Simulation summary

dried amorphous SiO2, with strained, exposed Si and 1.4 free OH per nm², C atom (bonded to H, 2 C and Ru; one of 5 alike) of intact adsorbed (2,4-dimethylpentadienyl)(ethylcyclopentadienyl)ruthenium, coverage 0.69 per nm²; PBEsol ΔSCF on r2SCAN+rVV10 geometries (remark: not checked against measurements; one small patch, and a learned potential made the glass; the surface is metastable, as it has a lower form); core-level C 1s binding-energy shift (relative to C bonded to H, 2 C and Ru in gaseous Ru(EtCp)(dmpd), 1.42, 1.43 and 2.20 Å from its heavy neighbours): 1.90 eV
monoclinic HfO2(001) hydroxylated to 7.6 bridged OH groups/nm², C atom (in C6H16HfN2; bonded to 2 H, N and C; one of 2 alike) of the adsorbed product of the step O-H* + O-Hf(NEtMe)3* → (O)2Hf(NEtMe)2* + HNEtMe (earlier: Hf(NEtMe)4 binds at O-H and loses NEtMe as HNEtMe), at a coverage of 0.95/nm²; HSE06 ΔSCF on r2SCAN+rVV10 geometries (remark: not checked against measurements; the product may have lower forms); C 1s chemical shift referenced to the carbon atom bonded to 2 H, N and C in the free tetrakis(ethylmethylamido)hafnium molecule: -0.06 eV
bare, unpassivated (110) RuAl, C atom (bonded to 2 H and O, and to 2 Ru of the surface) of intact adsorbed HCHO, at a coverage of 1.00/nm²; PBEsol ΔSCF on r2SCAN+rVV10 geometries (remark: not checked against measurements); ΔEB(C 1s) relative to C bound to 2 H and O in gaseous HCHO, after adding the work function Φ of the adsorbate-free surface: -4.11 eV
α-Al2O3 (0001) (hydroxylated, bridging OH: 15.3 nm⁻²), C atom (in C10H24MoN3; bonded to 3 H and C; one of 6 alike) of the adsorbed product of the step O-H* + Mo(NtBu)2(NMe2)2 → O-Mo(NtBu)2(NMe2)* + HNMe2, at a coverage of 0.73/nm²; HSE06 ΔSCF on r2SCAN+rVV10 geometries (remark: not checked against measurements; the product may have lower forms); core-level C 1s binding-energy shift (relative to C bonded to 3 H and C in gaseous Mo(NtBu)2(NMe2)2): -0.58 eV
Mo(110)-(2×1) with 0.5 ML of O in threefold hollow sites, C atom (in C2H5O; bonded to 2 H, O and C) of reacted SiMe3(OEt) (split into C3H9Si (on O) and C2H5O (on Mo)), at a coverage of 0.89/nm²; PBEsol ΔSCF on r2SCAN+rVV10 geometries (remark: not checked against measurements; other products may be lower); core-level C 1s binding-energy shift (relative to C bonded to 2 H, O and C in gaseous SiMe3(OEt), after adding the adsorbate-free surface's work function): -0.69 eV
Ir(111), with a quarter layer of O in fcc hollows (2×2), C atom (in C6H15O3Si; bonded to 3 H and C; 5.3 Å above the adsorbate-free surface's top heavy atom; one of 2 alike) of reacted Si(OEt)4 (split into C6H15O3Si (on Ir and O) and C2H5O (on Ir)), coverage 0.98 per nm²; r2SCAN ΔSCF on r2SCAN+rVV10 geometries (remark: not checked against measurements; other products may be lower; the hole is probably overscreened in this small cell; a charge-transfer final state, so the main line may lie higher); core-level C 1s binding-energy shift (relative to C bonded to 3 H and C in gaseous Si(OEt)4, after adding the adsorbate-free surface's work function): 0.67 eV; final-state (screening) part of the C 1s shift (relative to C bonded to 3 H and C in gaseous Si(OEt)4, after adding the adsorbate-free surface's work function): -0.61 eV
(0001) face of ruthenium with 25% of its hcp hollows filled by oxygen in a 2×2 superstructure, C atom (in C5CrO5; bonded to O and Cr, and to 3 Ru of the surface; one of 2 alike) of reacted Cr(CO)6 (split into C5CrO5 (on Ru) and CO (on Ru)), at a coverage of 0.99/nm²; PBEsol ΔSCF on r2SCAN+rVV10 geometries (remark: not checked against measurements; other products may be lower); binding-energy shift ΔEb of the C 1s photoemission peak after adding the work function of the surface without adsorbates, taking C attached to O and Cr in gas-phase Cr(CO)6 as zero: -2.75 eV
amorphous InGaZnO4 with 6.9 OH groups/nm², C atom (bonded to 3 H and C; one of 2 alike) of intact adsorbed iPrOH, at a coverage of 0.86/nm²; PBEsol ΔSCF on r2SCAN+rVV10 geometries (remark: not checked against measurements; one small patch, and a learned potential made the glass; the surface is metastable, as it has a lower form); core-level C 1s binding-energy shift (relative to C bonded to 3 H and C in gaseous iPrOH): -0.52 eV